First-principles data

When propane adsorbed on α-cristobalite SiO2(101) with 4.9 single silanols per nm² (coverage 0.61 per nm², intact) is calculated with r2SCAN+rVV10, the E_def(surface) is 0.02 eV, the distortion energy of the adsorbate, E_dist,ads is 0.00 eV, the interaction energy between the distorted adsorbate and distorted surface is -0.33 eV and the dispersion component of the adsorption energy from the nonlocal correlation functional is -0.20 eV.

When BH₃ adsorbed on the clean m-HfO₂(1̄11) surface (molecular adsorbate, areal density 0.76 nm⁻²) is calculated with r2SCAN+rVV10, the E_def(surface) is 0.41 eV, the distortion energy of the adsorbate, E_dist,ads is 1.35 eV, the interaction energy between the distorted adsorbate and distorted surface is -4.16 eV, the dispersion component of the adsorption energy from the nonlocal correlation functional is -0.18 eV, the adsorption-induced change in zero-point energy is 0.17 eV and the highest normal-mode wavenumber of the adsorbate in the harmonic approximation is 2559 cm⁻¹.

When NiCp2 adsorbed on bare α-Al2O3(0001) (coverage 0.73 per nm², intact) is calculated with r2SCAN+rVV10 (remark: partly dissociated, with a bond stretched by over 18%), the E_def(surface) is 1.98 eV, the distortion energy of the adsorbate, E_dist,ads is 4.29 eV, the interaction energy between the distorted adsorbate and distorted surface is -8.43 eV and the dispersion component of the adsorption energy from the nonlocal correlation functional is -0.71 eV.

When PH3 adsorbed on Si(110), with one H on each top Si atom (coverage 0.80 per nm², intact) is calculated with r2SCAN+rVV10, the E_def(surface) is 0.00 eV, the distortion energy of the adsorbate, E_dist,ads is 0.00 eV, the interaction energy between the distorted adsorbate and distorted surface is -0.14 eV, the dispersion component of the adsorption energy from the nonlocal correlation functional is -0.09 eV, the adsorption-induced change in zero-point energy is 0.02 eV and the highest normal-mode wavenumber of the adsorbate in the harmonic approximation is 2402 cm⁻¹.